Calculated properties

- monoclinic In2Ga2S3Se (space group Cm), (100) in-plane biaxial strain of +3%: HSE06+D3(BJ) calculated minimum vertical band gap 1.183 eV, strain energy E_s 14.21 meV atom⁻¹, direction-averaged in-plane stress σ_ip (positive for tension) 3.045 GPa